Simulation summary

Q: What does r2SCAN give for RbLiLu2O4 (Cmcm)?
A: The minimum Li–O interatomic distance is 1.90 Å, the minimum Lu–O interatomic distance is 2.19 Å and the minimum Rb–O interatomic distance is 2.85 Å.

Q: What does r2SCAN give for Co₂FeSe₄ (Cm)?
A: The DOS at the Fermi level is 0.35 per eV per atom.